DFT results

orthorhombic TiSi$_2$ in #70, titanium-on-silicon antisite ($\mathrm{Ti_{Si}}$), lattice parameters ordered a < b < c | r2SCAN + dilute-defect thermodynamics (remark: not checked against measurements) | effective formation energy at low temperature (stoichiometric crystal) 2.36 eV
VSi2 in P6222, V on Si's site | r2SCAN + dilute-defect thermodynamics (remark: not checked against measurements) | effective formation energy at low temperature (stoichiometric crystal) 2.11 eV
WSi2 in I4/mmm, Si on W's site | PBEsol + dilute-defect thermodynamics (remark: not checked against measurements) | effective formation energy at low temperature (stoichiometric crystal) 3.90 eV
hexagonal Pd$_2$Si in #189, palladium vacancy ($\mathrm{V_{Pd}}$), Pd site, Wyckoff position 3f | RPBE + dilute-defect thermodynamics (remark: not checked against measurements; the crystal distorts easily, so it may depend on the cell; may depend on the cell's size) | effective formation energy at low temperature (stoichiometric crystal) 0.89 eV
cubic Mo$_3$Al in #223, native aluminum interstitial ($\mathrm{Al_{i}}$) | RPBE + dilute-defect thermodynamics (remark: not checked against measurements; a host atom left its site as it relaxed; may not be converged with the cell's size) | effective formation energy at low temperature (stoichiometric crystal) 6.76 eV
trigonal Pt$_2$Al$_3$ in #164, aluminum vacancy ($\mathrm{V_{Al}}$), Al site, Wyckoff position 2d | r2SCAN + dilute-defect thermodynamics (remark: not checked against measurements) | effective formation energy at low temperature (stoichiometric crystal) 2.17 eV
cubic Al$_3$Li in #221, native aluminum interstitial ($\mathrm{Al_{i}}$), displacing one Li atom from its lattice site | RPBE + dilute-defect thermodynamics (remark: not checked against measurements; defects are too plentiful for the dilute model) | effective formation energy at low temperature (stoichiometric crystal) 2.20 eV
orthorhombic PdSi in #62, silicon-on-palladium antisite ($\mathrm{Si_{Pd}}$) | PBEsol + dilute-defect thermodynamics (remark: not checked against measurements) | effective formation energy at low temperature (stoichiometric crystal) 1.60 eV
Mo5Si3 in I4/mcm, Si on Mo's site, the 16k Mo site | RPBE + dilute-defect thermodynamics (remark: not checked against measurements) | effective formation energy at low temperature (stoichiometric crystal) 2.21 eV
tetragonal LaSi$_2$ in #141, off-center Si_La | RPBE + dilute-defect thermodynamics (remark: not checked against measurements) | effective formation energy at low temperature (stoichiometric crystal) 1.33 eV
cubic RhSi in #198, rhodium-on-silicon antisite ($\mathrm{Rh_{Si}}$) | r2SCAN + dilute-defect thermodynamics (remark: not checked against measurements) | effective formation energy at low temperature (stoichiometric crystal) 2.13 eV
cubic NiSi$_2$ in #225, silicon-on-nickel antisite ($\mathrm{Si_{Ni}}$) | r2SCAN + dilute-defect thermodynamics (remark: not checked against measurements; the real crystal may never be dilute in its defects) | effective formation energy at low temperature (stoichiometric crystal) 0.95 eV
RuAl in Pm-3m, Al on Ru's site | PBEsol + dilute-defect thermodynamics (remark: not checked against measurements) | effective formation energy at low temperature (stoichiometric crystal) 1.14 eV
cubic Mo$_3$Si in #223, silicon-on-molybdenum antisite ($\mathrm{Si_{Mo}}$) | RPBE + dilute-defect thermodynamics (remark: not checked against measurements) | effective formation energy at low temperature (stoichiometric crystal) 1.73 eV
cubic Al$_2$Lu in #227, native aluminum interstitial ($\mathrm{Al_{i}}$) | r2SCAN + dilute-defect thermodynamics (remark: not checked against measurements; a host atom left its site as it relaxed) | effective formation energy at low temperature (stoichiometric crystal) 4.04 eV
orthorhombic NiSi in #62, native silicon interstitial ($\mathrm{Si_{i}}$), displacing one Ni atom from its lattice site | RPBE + dilute-defect thermodynamics (remark: not checked against measurements) | effective formation energy at low temperature (stoichiometric crystal) 2.71 eV
hexagonal Al$_3$Y in #194, aluminum vacancy ($\mathrm{V_{Al}}$) | r2SCAN + dilute-defect thermodynamics (remark: not checked against measurements) | effective formation energy at low temperature (stoichiometric crystal) 1.67 eV
trigonal Ni$_2$Al$_3$ in #164, aluminum-on-nickel antisite ($\mathrm{Al_{Ni}}$) | r2SCAN + dilute-defect thermodynamics (remark: not checked against measurements) | effective formation energy at low temperature (stoichiometric crystal) 0.61 eV
Ru2Al3 in I4/mmm, Al on Ru's site | RPBE + dilute-defect thermodynamics (remark: not checked against measurements) | effective formation energy at low temperature (stoichiometric crystal) 1.73 eV
tetragonal Al$_3$Zr in #139, zirconium-on-aluminum antisite ($\mathrm{Zr_{Al}}$), Al 4d site, D0_23 structure | RPBE + dilute-defect thermodynamics (remark: not checked against measurements) | effective formation energy at low temperature (stoichiometric crystal) 1.76 eV
PtSi in Pnma, interstitial Si | r2SCAN + dilute-defect thermodynamics (remark: not checked against measurements; the crystal distorts easily, so it may depend on the cell; a host atom left its site as it relaxed) | effective formation energy at low temperature (stoichiometric crystal) 4.39 eV
Rh2Si in Pnma, Rh vacancy, the 4c Rh site whose nearest neighbor is Si at 2.39 Å | RPBE + dilute-defect thermodynamics (remark: not checked against measurements) | effective formation energy at low temperature (stoichiometric crystal) 1.37 eV
tetragonal Al$_3$Hf in #139, hafnium-on-aluminum antisite ($\mathrm{Hf_{Al}}$), Al sublattice 4d, Strukturbericht D0_22 | r2SCAN + dilute-defect thermodynamics (remark: not checked against measurements) | effective formation energy at low temperature (stoichiometric crystal) 1.44 eV
cubic ScAl in #221, native aluminum interstitial ($\mathrm{Al_{i}}$) | r2SCAN + dilute-defect thermodynamics (remark: not checked against measurements; a host atom left its site as it relaxed; may not be converged with the cell's size; may depend on the cell's size) | effective formation energy at low temperature (stoichiometric crystal) 3.64 eV